surface-fluorinated monoclinic HfO2(-111) (F coverage: 18.3 atoms/nm²), reaction Hf(CH3COO)2* + 2 F* → Hf vacancy + HfF2(CH3COO)2(g) at a top Hf atom (originally bonded to already come out onto the surface, 6.3 Å from its site, and has 6 F), 1.31 nm² cell of a rebuilt version of the surface / HSE06-D3(BJ)//r²SCAN+rVV10 (remark: not checked against measurements; crowded by its periodic images; the surface has many rebuilt forms, and lower ones may exist; the surface is metastable, as it has a lower form) / energy required for desorption of the etch product 3.62 eV
fivefold-coordinated site on the α-AlF3 (01-12) surface, reaction Al(Me2amd)* + 2 F* → Al vacancy + AlF2(Me2amd)(g) (Me2amd = N,N'-dimethylacetamidinate) at a top Al atom (originally bonded to 5 F), 1.92 nm² surface cell / RPBE//r²SCAN+rVV10 (remark: not checked against measurements) / energy required for desorption of the etch product 2.82 eV